Simulation summary

MoTa4S10 (space group Cm) was studied in DFT (LDA), where its D(E) averaged from about 0.4 eV below to about 0.4 eV above EF equals 0.486 states/eV per atom.
Ta_Nb in C15 Cr2Nb (12.5% Ta-doped) was studied in DFT (PBE) (remark: doubtful), where its D(E) averaged from about 0.4 eV below to about 0.4 eV above EF equals 0.999 states/eV per atom.
Within PBE+D3(BJ), Sn4S3Se2Te3 (space group Pm) is found to have a D(E) averaged from about 0.4 eV below to about 0.4 eV above EF of 0.282 states/eV per atom.
Within DFT (PBE), Rh2Al5 (space group P63/mmc) is found to have a D(E) averaged from about 0.4 eV below to about 0.4 eV above EF of 0.181 states/eV per atom.
Within DFT (PBEsol), Ge_Sb (7-fold site) in Ir3Ge7-type molybdenum antimonide (site fraction 1/28) (remark: doubtful) is found to have a D(E) averaged from about 0.4 eV below to about 0.4 eV above EF of 0.728 states/eV per atom.
Within SCAN, Cd_Al (next to 3 Ag, 6 Al, 4 Co and 1 Ru) in Al6AgCo3Ru2 (space group P-3m1) (16.7% Cd-doped) (remark: doubtful) is found to have a D(E) averaged from about 0.4 eV below to about 0.4 eV above EF of 0.325 states/eV per atom, a spin polarization near the Fermi level of -0.80 %, a total spin magnetic moment of the cell of 1.764 Bohr magnetons and a largest local spin magnetic moment μ_spin of 1.528 Bohr magnetons.
Within DFT (PBEsol), P_C (next to 6 Ta) in Ta4Zr3C7 (space group C2/m) (4.76% P-doped) is found to have a D(E) averaged from about 0.4 eV below to about 0.4 eV above EF of 0.292 states/eV per atom.
Neutral Va_V (next to 2 Ni, 8 Pt and 2 V) in NiPtV (space group Pmmm) (36-atom supercell) was studied in DFT (PBEsol), where its D(E) averaged from about 0.4 eV below to about 0.4 eV above EF equals 0.901 states/eV per atom.
Ni_Pd in Al2PdLi (space group Fm-3m) (12.5% Ni-doped) was studied in optB88-vdW (remark: doubtful), where its D(E) averaged from about 0.4 eV below to about 0.4 eV above EF equals 0.217 states/eV per atom.
NbTa3N4 (space group Pmm2) was studied in DFT (PBEsol), where its D(E) averaged from about 0.4 eV below to about 0.4 eV above EF equals 0.073 states/eV per atom.
Cu substituting for Co in D019 WCo3 (space group P63/mmc) (1 in 18) was studied in DFT (PBEsol), where its D(E) averaged from about 0.4 eV below to about 0.4 eV above EF equals 0.820 states/eV per atom, its spin polarization near the Fermi level equals -5.01 %, its total spin magnetic moment of the cell equals 3.227 Bohr magnetons and its largest local spin magnetic moment μ_spin equals 0.354 Bohr magnetons.
Si substituting for Al in GaAl2As3 (space group Immm) (25% Si) was studied in DFT (PBEsol), where its D(E) averaged from about 0.4 eV below to about 0.4 eV above EF equals 0.400 states/eV per atom.
Within DFT (LDA), Bi_Sn in SnZrTe4 (space group P-3m1) (site fraction 1/4) is found to have a D(E) averaged from about 0.4 eV below to about 0.4 eV above EF of 0.452 states/eV per atom.
Within DFT (r2SCAN), neutral Va_P (next to 4 Co and 3 Ni) in Ni3Co3P4 (space group Pmm2) (30-atom supercell) (remark: doubtful: the average over energy may be far from the value at the Fermi level itself, and can even change the other way) is found to have a D(E) averaged from about 0.4 eV below to about 0.4 eV above EF of 0.344 states/eV per atom.
Within DFT (PBEsol), O_N (site 1 of 4) in Mo3Ti3C2N4 (space group P3m1) (25% O-doped) is found to have a D(E) averaged from about 0.4 eV below to about 0.4 eV above EF of 0.500 states/eV per atom.
Within DFT (LDA), Ta_Zr in ZrTe2 (zirconium ditelluride) (space group P-3m1) (+1.5% equibiaxial strain parallel to (0001), Ta doping level 25%) is found to have a D(E) averaged from about 0.4 eV below to about 0.4 eV above EF of 0.438 states/eV per atom.
Within DFT (r2SCAN), Ge_Si (site 1 of 2) in PdPtSi2 (space group P21/m) (-3% biaxial strain in the (010) plane (indexed on the ordered cell), 12.5% Ge doping) is found to have a D(E) averaged from about 0.4 eV below to about 0.4 eV above EF of 0.220 states/eV per atom.
Within DFT (PBEsol), PtIrGe2 (100) (space group Pmn21) (d_slab = 3.7 Å) is found to have a D(E) averaged from about 0.4 eV below to about 0.4 eV above EF of 0.666 states/eV per atom.
Ni substituting for Ru in Ru (space group Fm-3m) (1 in 27) was studied in DFT (PBEsol), where its D(E) averaged from about 0.4 eV below to about 0.4 eV above EF equals 1.008 states/eV per atom.
Within DFT (PBEsol), As substituting for Si (next to 2 Mo, 5 Si and 3 W) in W2MoSi6 (space group C2/m) (1 in 30) is found to have a D(E) averaged from about 0.4 eV below to about 0.4 eV above EF of 0.144 states/eV per atom.
Se_S in NbTaS8 (space group P422) (12.5% Se-doped) was studied in optB88-vdW, where its D(E) averaged from about 0.4 eV below to about 0.4 eV above EF equals 0.247 states/eV per atom.
Neutral C_Si in Si4Ge3C (space group P-43m) (64-atom supercell) was studied in GFN1-xTB (tight binding), where its D(E) averaged from about 0.4 eV below to about 0.4 eV above EF equals 0.191 states/eV per atom.
Neutral Va_Ta in WTaC (space group P3m1) (27-atom supercell) was studied in WC, where its D(E) averaged from about 0.4 eV below to about 0.4 eV above EF equals 0.431 states/eV per atom.
Within DFT (r2SCAN), IrNi3Ge2Si2 (space group Pm) is found to have a D(E) averaged from about 0.4 eV below to about 0.4 eV above EF of 0.297 states/eV per atom.
Within revPBE, Se_S (6-fold site) in Nb3S4 (space group P63/m) (site fraction 1/16) (remark: doubtful) is found to have a D(E) averaged from about 0.4 eV below to about 0.4 eV above EF of 0.382 states/eV per atom.
A neutral Au vacancy (site 1 of 4) in Au3Ag (space group R-3m) (32-atom cell) was studied in DFT (PBEsol) (remark: doubtful), where its D(E) averaged from about 0.4 eV below to about 0.4 eV above EF equals 0.354 states/eV per atom.
Within r²SCAN+rVV10, AlWMo2 (space group Imm2) is found to have a D(E) averaged from about 0.4 eV below to about 0.4 eV above EF of 0.650 states/eV per atom.
Cd_Al in AlZn2Zr (space group P4/mmm) (25% Cd-doped) was studied in DFT (PBEsol), where its D(E) averaged from about 0.4 eV below to about 0.4 eV above EF equals 0.413 states/eV per atom.
A neutral C interstitial in WMoN2 (space group P3m1) (32-atom cell) was studied in DFT (PBEsol), where its D(E) averaged from about 0.4 eV below to about 0.4 eV above EF equals 0.383 states/eV per atom.
Co_Mn in MnHf2 (space group Fd-3m) (site fraction 1/8) was studied in DFT (LDA), where its D(E) averaged from about 0.4 eV below to about 0.4 eV above EF equals 0.938 states/eV per atom.
Within DFT (r2SCAN), Nb2CN (space group P-3m1) is found to have a D(E) averaged from about 0.4 eV below to about 0.4 eV above EF of 0.389 states/eV per atom.
Within rev-vdW-DF2, neutral Va_W in WZrS3Se (space group P3m1) (24-atom supercell) is found to have a D(E) averaged from about 0.4 eV below to about 0.4 eV above EF of 0.543 states/eV per atom.